First-principles data

barium copper phosphide BaCu4P2 [R-3m, No. 166], (10-11)-oriented surface, 3.4 Å thick film; PBEsol; electron work function: 3.33 eV
intermetallic RhIrPt2 [F222, No. 22]; r²SCAN; mean atomic volume: 14.6 Å³/atom
Zr2TiN [Immm], (010) surface, 8.1 Å film; PBEsol+DMFT; maximum long-time d-shell magnetic moment in the paramagnetic phase: 0.170 Bohr magnetons; largest instantaneous d-shell magnetic moment: 1.608 Bohr magnetons; ratio of the quasiparticle effective mass to the band mass: 1.085
Al5InN5As [Cm, No. 8]; MACE-MPA-0 (machine-learned potential); heat of formation: -0.90 eV per atom